First-principles data

formula & system & theory & remark & initial-state term of ΔEB(Se 3d) (reference: Se on the Si site, defect charge 0) [eV] \\
\hline
diamond cubic silicon & interstitial nickel next to a substitutional selenium atom, charge +2, atom: Se with 1 Ni at 2.33 Å and 4 Si at 2.45 to 2.68 Å, part of the defect & r2SCAN ΔSCF & such values missed their lab check, which had only other elements; one k-point can split like atoms by about 0.3 eV & 0.99 \\